{"compound": "InGaZnO4 with an amorphous structure", "system": "O atom (bonded to 1 Ga and 3 Zn; 3.73 Å from the defect) at interstitial H (charge +1; as a hydroxyl; nearest metals Zn at 2.3 Å, Zn at 2.4 Å, Zn at 2.5 Å, In at 2.5 Å and In at 2.7 Å)", "method": "LAK on r²SCAN geometries", "remark": "such values missed their lab check; a learned potential made the glass", "quadrupole coupling C_Q of ¹⁷O [MHz]": -1.86}
{"compound": "amorphous SiO2 with 4.1 OH per nm²", "system": "MoOF4 adsorbed on a full inhibitor layer of (dimethylamino)trimethylsilane (bound by SiMe3(NMe2) + H* → SiC3H9* + C2H7N; 2.8 per nm²), less one molecule per cell,, 1.45 nm² cell", "method": "transition-state theory on rev-vdW-DF2//r²SCAN+rVV10", "remark": "not checked against measurements; one patch of a glass that a learned potential made; the slab has a lower form; with estimated vibrations", "Arrhenius activation energy of molecular desorption (400 °C) [eV]": 0.60, "log10 of the rate constant of molecular desorption in s⁻¹ (250 °C)": 11.3, "log10 of the rate constant of molecular desorption in s⁻¹ (400 °C)": 12.6}
{"compound": "m-HfO2", "system": "Sn–H complex (Sn(Hf)–H(i)), charge state +1", "method": "r2SCAN", "remark": "such values missed their lab check", "initial-state O 1s binding-energy shift from the perfect crystal (one atom 3.1 Å from the defect's centre, the higher in value of 2 sorts there) [eV]": 0.43, "initial-state O 1s binding-energy shift from the perfect crystal (one atom 3.2 Å from the defect's centre) [eV]": 0.32, "initial-state O 1s binding-energy shift from the perfect crystal (one atom 3.3 Å from the defect's centre) [eV]": 0.38, "initial-state O 1s binding-energy shift from the perfect crystal (one atom 3.6 Å from the defect's centre) [eV]": 0.20, "initial-state O 1s binding-energy shift from the perfect crystal (one atom 4.7 Å from the defect's centre) [eV]": 0.32, "initial-state O 1s binding-energy shift from the perfect crystal (one atom 5.1 Å from the defect's centre) [eV]": 0.34}
{"compound": "bare (0001)-oriented ruthenium surface", "system": "C atom (in C12H13Ru; bonded to H and 2 C, and to 2 Ru of the surface; one of 2 alike) of reacted (benzene)(1,3-cyclohexadiene)ruthenium (split into C12H13Ru (on Ru) and H (on Ru)), at a coverage of 0.99/nm²", "method": "r²SCAN ΔSCF on r²SCAN+rVV10 geometries", "remark": "not checked against measurements; other products may be lower", "core-level C 1s binding-energy shift (relative to C bonded to H, 2 C and Ru in gaseous Ru(C6H6)(chd), 1.41, 1.42 and 2.24 Å from its heavy neighbours, after adding the adsorbate-free surface's work function) [eV]": -0.55, "initial-state part of the C 1s shift (relative to C bonded to H, 2 C and Ru in gaseous Ru(C6H6)(chd), 1.41, 1.42 and 2.24 Å from its heavy neighbours, after adding the adsorbate-free surface's work function) [eV]": 2.01, "final-state (screening) part of the C 1s shift (relative to C bonded to H, 2 C and Ru in gaseous Ru(C6H6)(chd), 1.41, 1.42 and 2.24 Å from its heavy neighbours, after adding the adsorbate-free surface's work function) [eV]": -2.56}